Calculated properties

Calculations on the Zn-Ti pair (ZnAl–TiAl) in wurtzite AlN (P63mc, No. 186) (charge -1, spin 1/2, about Cs symmetry, nucleus: Al with 4 N at 1.85 to 1.90 Å, 3.19 Å from the atom with the most spin, mean of 2 alike) with DD-PBE0 on HSE06 geometries (remark: the sign means little, as η is near 1) yield a quadrupole coupling eQVzz/h of ²⁷Al of 2.26 MHz.
With r²SCAN+rVV10, we obtain for the short-circuited ZrN(111)/wz-ZnO(0001)/ZrN(111) heterostructure with each electrode terminated by its Zr plane (8 cation planes thick, rock-salt ZrN strained to fit the film, single domain, planes counted from the interface that the polarization points away from) (remark: not checked against measurements; an interface reacted) a density of states at the Fermi level in cation plane 7 of 0.041 per eV per cation and a density of states at the Fermi level in cation plane 8 of 0.15 per eV per cation.
Calculations on a single Ta adatom on 1.5% biaxially tensile-strained Mo(110) with r²SCAN+rVV10 (remark: this method missed its lab check on metal adatoms) yield an adsorption energy from the free atom (negative if bound) of -7.110 eV.
With DFT-r2SCAN, we obtain for a Zn atom (bonded to 4 O; 3.41 Å from the defect) at an O vacancy holding one H (charge -1; as H on metal; the missing O was bonded to 1 In and 2 Zn; nearest metals Zn at 1.9 Å, Zn at 2.0 Å, In at 2.4 Å, In at 2.7 Å and Zn at 2.8 Å) in In-Ga-Zn oxide (amorphous, 5:1:6 metal atomic ratio) (remark: such values missed their lab check; a learned potential made the glass; metals trap two of the electrons, and in HSE06 such forms are almost never as stable as charge +1) a quadrupole coupling C_Q of ⁶⁷Zn of 21.4 MHz and a field-gradient asymmetry η of 0.31.
Calculations on polar orthorhombic (Pca21) Hf0.5Zr0.5O2 with Y on 12.5% of the cation sites and Mo on 6.25% of the cation sites (stress-free, one quasi-random Hf13Zr13Y4Mo2O64 cell, single domain, axis 1 the long one and 3 along the polarization as counted from fluorite) with DFT-PBEsol (remark: not checked against measurements) yield a piezoelectric constant e33 of -1.69 C/m², a piezoelectric constant e31 of -2.03 C/m², a piezoelectric constant e32 of -1.69 C/m², a piezoelectric constant e15 of -0.31 C/m² and a piezoelectric constant e24 of 0.70 C/m².
Calculations on Si substituting for C close to the interface between SiO2 and 4H-SiC(1-100) (interface 1, 1.9 Å deep in SiC (4H polytype), site with Si coordination number 4) with DFT-HSE06 (remark: one site in one model; shallow levels aren't counted) yield a stable charge with the Fermi level at the VBM of 4H-SiC of 1 e and a stable charge with the Fermi level at the CBM of 4H-SiC of 0.00 e.
Calculations on the Ag interstitial (Ag_i) in β-Si3N4 (charge 0, spin 1/2, about C3h symmetry, nucleus: N with 3 Si at 1.73 to 1.74 Å, 5.42 Å from the atom with the most spin, mean of 6 alike) with r²SCAN on HSE06 geometries yield a quadrupole coupling eQVzz/h of ¹⁴N of -2.31 MHz and a net spin on the atom (in its Voronoi cell) of 0.003 electrons.
Calculations on a free-standing 1.08 nm diameter [2-1-10] nanowire of NbSi2 (P6222) (30 atoms per repeat, as Nb10Si20, 300 K, current along the wire, by projection on atomic spheres) with DFT-r2SCAN (remark: partly reconstructed from the ideal cut; magnetic here, unlike the bulk, perhaps spuriously; functionals differ widely on its moments; its moments gain little, and may vanish with more k-points; very sensitive to the Fermi level) yield a share of the ballistic conductance (on the undercoordinated atoms) of 85.0 %.
With DFT-r2SCAN, we obtain for Ta-doped β-Ga2O3 (C2/m, 4.17% of Ga sites substituted, 1.6×10²¹ cm⁻³) (ordered array of neutral impurities, 6 nearest-neighbor O, pure host's r2SCAN lattice, local symmetry Cs, spin-orbit coupling neglected) (remark: not checked against measurements; one dopant per cell can't show mixed charge states) a number of free electrons per dopant of 1.
Calculations on gas-phase protolytic ligand exchange between Al(CH3)2Cl and CH3C(O)OH forming Al(CH3C(O)O)(CH3)2 and HCl with ωB97X-D3(BJ) yield a Al-O distance (new bond in the first product) of 1.92 Å, a Al-O Mayer bond order (new bond in the first product) of 1.21, a Hirshfeld charge on the Al in the first product of 0.55 e, a H-Cl distance (new bond in the second product) of 1.28 Å and a H-Cl Mayer bond order (new bond in the second product) of 0.99.
Calculations on a Zn atom (bonded to 4 O at 1.88 to 2.08 Å) in In-Ga-Zn oxide (amorphous, 1:4:1 metal atomic ratio) (defect-free, melt-quenched sample 6) with HSE06 on r²SCAN geometries (remark: such values missed their lab check; a learned potential made the glass) yield a quadrupole coupling C_Q of ⁶⁷Zn of -27.1 MHz.
Calculations on vacancy-mediated diffusion of substitutional Cl paired with a vacancy on the Ir sublattice along the Σ3 (112)[1-10] symmetric tilt boundary of CsCl-type IrAl with DFT-r2SCAN (remark: not checked against measurements; a lower path may exist) yield a migration barrier (along [1-10]) of 5.14 eV.
With r²SCAN+rVV10, we obtain for the etch step (*Si)2(*SiCl)SiCl + CF3(g) → (*Si)2SiCl(CF3) + *SiCl• (CF3• breaking the Si-Si dimer bond) on Cl/Si(100)-(2×1) with Cl-Si-Si-Cl dimers (simulation box with 1.18 nm² in-plane area) (remark: this method missed its lab check on barriers; a lower path may exist; semilocal DFT tends to lower or remove radicals' barriers) an activation barrier (from the adsorbed state) of 0.76 eV, a transition-state energy (relative to the separated reactants) of 0.58 eV, a reverse barrier of 0.86 eV and an overall barrier (largest rise from any state to a later one) of 0.76 eV.
With r²SCAN with spin–orbit coupling + Boltzmann transport with a constant relaxation time, we obtain for La3Rh4Ge4 (Immm, No. 71) (structure optimized with r2SCAN, axes chosen so that c > b > a) (remark: the same calculation in r2SCAN missed its lab check on Hall coefficients for a constant mean free path; so anisotropic that a polycrystal's value can lie far from the mean) an ordinary weak-field Hall coefficient at 295 K (negative if electron-like) (field along a) of 13.0 ×10⁻¹⁰ m³/C, an ordinary weak-field Hall coefficient at 295 K (negative if electron-like) (field along b) of 1.37 ×10⁻¹⁰ m³/C, an ordinary weak-field Hall coefficient at 295 K (negative if electron-like) (field along c) of -3.71 ×10⁻¹⁰ m³/C and an ordinary weak-field Hall coefficient at 295 K (negative if electron-like) (averaged over directions) of 3.54 ×10⁻¹⁰ m³/C.
Calculations on an H atom (of a hydroxyl; nearest O at 0.968 and 2.32 Å; its O has Zn at 1.91 Å (which has 3 O), Zn at 1.95 Å (4 O)) at interstitial H (charge +1; as a hydroxyl; nearest metals Zn at 2.5 Å, Zn at 2.6 Å, Ga at 3.3 Å, Zn at 3.4 Å and In at 3.4 Å) in a-InGaZnO4 at a low density of 5.24 g/cm³ with DFT-r2SCAN (remark: such values missed their lab check, which had only other elements; a learned potential made the glass; includes a lasting rearrangement of the glass) yield a quadrupole coupling C_Q of ²H of 0.289 MHz and a field-gradient asymmetry η of 0.06.
Calculations on one additional B atom incorporated in an amorphous Ta36Si14N50 matrix (in one cell, at the highest saddle of the easiest endless path, with nearby atoms N 1.87, Si 1.96, Ta 2.07, Ta 2.11, Ta 2.19 Å away) with DFT-r2SCAN (remark: a learned potential made the glass) yield a Bader charge of B of -1.09 e, a rough partial volume of B of 9.5 Å³ and a largest displacement of a host atom (one of Ta) of 0.57 Å.